Computed values

| compound | space group | case | method | remark | result |
|---|---|---|---|---|---|
| InGaZnO4 | P2/m | Li on Zn's site next to Zn on Ga's site, with its cations ordered, in its lowest form at each charge | HSEsol | the supercell may bias an open shell's anisotropy; not checked against measurements | ∂E^f/∂ε_biax, (001) plane, tensile ε > 0, q = -1, EF = VBM -39 meV/%; formation energy change per unit tensile strain under [100] uniaxial stress, q = -1, EF at the valence band maximum -5 meV/% |
| quartz (SiO2) | #154 | substitutional palladium on the silicon site, lowest-energy configuration for each charge state | DD-r2SCAN | the spin is unsure; the supercell may bias an open shell's anisotropy; not checked against measurements | rate of change of formation energy with (001) in-plane biaxial tensile strain at charge 0 33 meV/%; minimum ∂E_form/∂ε over orientations, uniaxial tension along [100] with lateral relaxation, charge state 0 -24 meV/%; dE_f/dε for uniaxial stress ∥ [100] (ε > 0 in tension, q = 0, max. over orientations) 35 meV/% |
| sapphire (Al2O3) | - | pair made of substitutional germanium on the aluminum site and a missing oxygen atom, lowest-energy configuration for each charge state | DD-r2SCAN | the supercell may bias an open shell's anisotropy; not checked against measurements | rate of change of formation energy with (001) in-plane biaxial tensile strain at charge 0 -97 meV/%; minimum ∂E_form/∂ε over orientations, uniaxial tension along [100] with lateral relaxation, charge state 0 -56 meV/%; dE_f/dε for uniaxial stress ∥ [100] (ε > 0 in tension, q = 0, max. over orientations) 7 meV/% |